Computed values

We ran rev-vdW-DF2 on AlH(CH₃)₂ on Al₃Ta(110) with Al termination and an Br precoverage of 7.2 per nm² (1.4 nm² cell) (remark: the surface itself rearranges; the layer rearranges into a lower form than its reference; may include a further rebuilding of the surface) and found that its Bader net charge Q_ads is 0.02 e, its work function change upon adsorption, ΔΦ is -0.24 eV and its highest adsorbate normal-mode frequency (harmonic approximation) is 3030 cm^-1. When IrCp(CO)2 adsorbed on Ir(211) precovered with 7.7 CO per nm² (1.82 nm² cell) is calculated with rev-vdW-DF2 (remark: an adsorbate's ring lies on the surface, and has nearly left its metal; an adsorbed state may be short-lived), the Bader net charge Q_ads is -0.05 e, the work function change upon adsorption, ΔΦ is -0.31 eV and the highest adsorbate normal-mode frequency (harmonic approximation) is 3114 cm^-1. We ran r²SCAN+rVV10 on CF₄ on the bare nickel (111) surface (coverage 1.20 per nm², intact) and found that its sum of the net atomic Bader charges over the adsorbate is -0.05 e, its adsorption-induced work function change is -0.17 eV and its absolute Hirshfeld spin moment of the adsorbate is 0.00 μB. We ran rev-vdW-DF2 on the Al(CH₃)₃ adsorbate on the CoAl(110) slab with mixed Al–Co termination and a pre-existing Cl adlayer of 6.6 atoms/nm² (0.91 nm² cell) and found that its Bader net charge Q_ads is 0.02 e, its work function change upon adsorption, ΔΦ is 0.29 eV and its highest adsorbate normal-mode frequency (harmonic approximation) is 3000 cm^-1.